{"compound": "monoclinic VP₄", "space_group": "C2/c", "method": "r2SCAN", "average linear thermal expansivity at room temperature [10⁻⁶/K]": 7.9, "mean coefficient of linear thermal expansion from 300 to 1000 K [10⁻⁶/K]": 9.0, "coefficient of thermal expansion at room temperature in the full quasiharmonic approximation [10⁻⁶/K]": 8.1, "Gruneisen constant at room temperature": 0.88, "(∂P/∂T)_V at room temperature [MPa/K]": 1.8, "zero-point volume expansion [% of volume]": 0.65}
{"compound": "monoclinic Ba₅SrTe₆", "space_group": "C2/m", "method": "r2SCAN+rVV10", "average Ba vibrational frequency ωav [cm-1]": 82, "average Sr vibrational frequency ωav [cm-1]": 96, "average Te vibrational frequency ωav [cm-1]": 83}
{"compound": "orthorhombic SrTm₂O₄", "space_group": "Pnma", "method": "r2SCAN", "phonon cut-off frequency ν_max [cm-1]": 631, "frequency of the uppermost LO branch as q → 0 [cm-1]": 631, "average phonon frequency [cm-1]": 286, "first-moment Debye temperature [K]": 549, "largest phonon DOS gap [cm-1]": 27, "vibrational energy at 0 K [meV/atom]": 53.2}
{"compound": "LiNbO3-type PbZnO3", "space_group": "R3c", "method": "r2SCAN + SOC", "remark": "The undoped crystal's own electrons and holes change the coefficient by 10 μV/K or more up to 10¹⁹ per cm³ at 300 K, up to 10²⁰ at 600 K and up to 10²¹ at 900 K, and the second set's often at heavier doping and lower temperature too. Those values, of which some even have their sign reversed, hang on the gap, and on giving electrons and holes the same relaxation time. r2SCAN usually makes a gap too narrow. HSE06 gives these bands a gap of 1.19 eV", "undoped conductivity σ along lattice vector a divided by scattering time τ at room temperature [×10¹⁸ per Ω m s]": 0.047, "undoped conductivity σ along lattice vector a divided by scattering time τ at 600 K [×10¹⁸ per Ω m s]": 1.1, "undoped conductivity σ along lattice vector a divided by scattering time τ at 900 K [×10¹⁸ per Ω m s]": 3.5, "relaxation-time-normalized electrical conductivity of the undoped crystal parallel to the c axis at room temperature [×10¹⁸ per Ω m s]": 0.045, "relaxation-time-normalized electrical conductivity of the undoped crystal parallel to the c axis at 600 K [×10¹⁸ per Ω m s]": 1.1, "relaxation-time-normalized electrical conductivity of the undoped crystal parallel to the c axis at 900 K [×10¹⁸ per Ω m s]": 3.3}
{"compound": "Ag3NbTe2S2", "space_group": "Cmm2", "method": "r2SCAN+rVV10", "mean onsite force constant of the silver atoms [N/m]": 71, "mean onsite force constant of the niobium atoms [N/m]": 298, "mean onsite force constant of the tellurium atoms [N/m]": 123, "mean onsite force constant of the sulfur atoms [N/m]": 146}
{"compound": "monoclinic Ca₂RhNbO₆", "space_group": "P2₁/c", "method": "r2SCAN", "ΔEf [eV atom⁻¹]": -2.7}
{"compound": "monoclinic KNdW₂O₈", "space_group": "C2/m", "method": "r2SCAN", "ΔEf [eV atom⁻¹]": -2.8}
{"compound": "hexagonal ScPdGe", "space_group": "P-62m", "method": "r2SCAN", "axial strain εa (%) at a volume strain of 1%": 0.33, "per cent change in c-axis length for a unit-cell volume change of 1 per cent": 0.35}
{"compound": "tetragonal TiPt₅Ga", "space_group": "P4/mmm", "method": "r2SCAN", "plasma energy ħω_p along a [eV]": 4.5, "Drude plasma energy ħω_p in the c direction [eV]": 3.1}
{"compound": "orthorhombic-I HfO₂", "space_group": "Pbca", "system": "temperature: 600 K", "method": "r2SCAN", "median mean free path of heat carriers [nm]": 25, "median group velocity of heat-carrying phonons [km s⁻¹]": 3.0, "median lifetime of the phonons responsible for heat conduction [ps]": 8.2}
{"compound": "orthorhombic CaZnGeO₄", "space_group": "Cmcm", "method": "r2SCAN", "optical permittivity ε_opt": 3.37, "ionic permittivity": 5.53, "real part of the refractive index": 1.84, "double refraction": 0.091, "normal-incidence reflectance below the band gap": 0.087, "electronic polarisability [Å³ per formula unit]": 9.43}
{"compound": "monoclinic BaGdF₅", "space_group": "C2/c", "system": "temperature: 300 K", "method": "r2SCAN", "lattice thermal conductivity κL of an individual 100 nm crystallite along the a axis [W/m-K]": 2.1, "grain-interior phonon thermal conductivity parallel to b at 100 nm grain size [W/m-K]": 1.2, "single-grain lattice thermal conductivity κl (c axis, 100 nm grain) [W/m-K]": 1.9}
{"compound": "tetragonal MgZrPt₂Bi₂", "space_group": "I-42d", "system": "temperature: 300 K", "method": "r2SCAN", "phonon frequency below which 50% of the heat is carried [cm-1]": 39, "phonon frequency below which 90% of the heat is carried [cm-1]": 73}
{"compound": "cubic Mg₈Pt₄B", "space_group": "Fd-3m", "method": "r2SCAN", "average linear thermal expansivity at room temperature [10⁻⁶/K]": 11.0, "mean coefficient of linear thermal expansion from 300 to 1000 K [10⁻⁶/K]": 11.9, "coefficient of thermal expansion at room temperature in the full quasiharmonic approximation [10⁻⁶/K]": 11.6, "Gruneisen constant at room temperature": 1.41, "(∂P/∂T)_V at room temperature [MPa/K]": 3.0, "zero-point volume expansion [% of volume]": 0.57}
{"compound": "monoclinic C₄H₆FO₆Tb", "space_group": "C2/m", "method": "HSE06", "optical permittivity ε_opt": 2.51, "real part of the refractive index": 1.59, "double refraction": 0.169, "normal-incidence reflectance below the band gap": 0.051, "electronic polarisability [Å³ per formula unit]": 13.6}
{"compound": "orthorhombic SrY₂O₄", "space_group": "Cmcm", "system": "holes", "method": "r2SCAN + SOC", "Seebeck coefficient at room temperature and a carrier concentration of 1e+18 cm⁻³ [μV/K]": 710, "Seebeck coefficient at room temperature and a carrier concentration of 1e+19 cm⁻³ [μV/K]": 511, "Seebeck coefficient at room temperature and a carrier concentration of 1e+20 cm⁻³ [μV/K]": 315, "Seebeck coefficient at room temperature and a carrier concentration of 1e+21 cm⁻³ [μV/K]": 132}